First-principles data

Formula & Case & Method & Remark & Average first-shell distance around yttrium [Å] & Minimum nearest-neighbor bond length d$_{min}$ of Y [Å] & d$_{max}$(Y–NN) [Å] & Displacement Δr of Y relative to the host lattice site [Å] & Mean bond distance between the atom to be replaced and its first neighbours in the perfect host crystal [Å] \\
\hline
R3m InGaZnO$_4$ with 25% of the In atoms replaced by Y (3.1×10²¹ cm⁻³) & crystal with Ga and Zn in separate layers, periodic array of neutral dopants, at the undoped r2SCAN lattice, site symmetry 3m & r²SCAN & not checked against measurements & 2.257 & 2.240 & 2.275 & 0.12 & 2.188 \\
ZnO (P63mc) with Y on 2.78% of the Zn sites (1.2×10²¹ cm⁻³) & periodic array of neutral dopants, at the undoped r2SCAN lattice, site symmetry 3m & r²SCAN & not checked against measurements & 2.129 & 2.121 & 2.153 & 0.08 & 1.973 \\